Calculated properties

PBE0-D3(BJ) run on gaseous Sn(NMe2)3 finished: μ = 0.36 D, HOMO level = -5.20 eV, calculated HOMO-LUMO energy gap = 2.30 eV, zero-point vibrational energy (ZPVE) = 639.6 kJ/mol, standard entropy S° at 298 K = 522 J/(mol K), harmonic frequency of the strongest IR band = 2956 cm⁻¹
ωB97M-V without VV10//ωB97X-D3(BJ) run on gaseous La(OMe), name: methoxolanthanum finished: dipole moment μ = 0.44 D